compound	space group	case	method	remark	result
Pt2 Si2 Ti1 Zr1	Pmc2<sub>1</sub>, #26	Cu dopant on a Pt site (next to 2 Pt, 4 Si, 4 Ti and 2 Zr), 1 out of 8	OFR2	-	density of states within about 0.4 eV of the Fermi energy 0.428 states/eV per atom
Rh3 Ti5	P6<sub>3</sub>/mcm, #193	neutral Rh vacancy, 32 atoms/cell	optPBE-vdW	-	density of states within about 0.4 eV of the Fermi energy 1.358 states/eV per atom
Cu2 Pu1 Si2	I4/mmm, #139	Ni dopant on a Cu site, 1 out of 10	PBEsol	not the ground state	density of states within about 0.4 eV of the Fermi energy 1.415 states/eV per atom; spin polarisation in the vicinity of the Fermi level 78.25 %; net spin magnetic moment per cell 25.25 μ_B; largest single-site spin moment (m<sub>max</sub>) 4.747 μ_B
L12 FePt3	Pm-3m	Sc substituting for Fe, 1 in 8	TM	not the ground state	density of states within about 0.4 eV of the Fermi energy 0.925 states/eV per atom; spin polarisation in the vicinity of the Fermi level -29.79 %; net spin magnetic moment per cell 31.28 μ_B; largest single-site spin moment (m<sub>max</sub>) 3.343 μ_B
B1 La2 Pd6	R-3m, #166	-	HSE06	-	density of states within about 0.4 eV of the Fermi energy 0.231 states/eV per atom
Co9 Mo1 Ta2	P-3m1, #164	neutral Ta vacancy, 36 atoms/cell	r²SCAN+rVV10	doubtful: the average over energy may be far from the value at the Fermi level itself, and can even change the other way	density of states within about 0.4 eV of the Fermi energy 0.985 states/eV per atom
Hf2 Se7 Te1 Ti2	Pm, #6	-	HSE06+D3(BJ)	-	density of states within about 0.4 eV of the Fermi energy 0.151 states/eV per atom
WTiC2	Pmm2	-	optB88-vdW	-	density of states within about 0.4 eV of the Fermi energy 0.758 states/eV per atom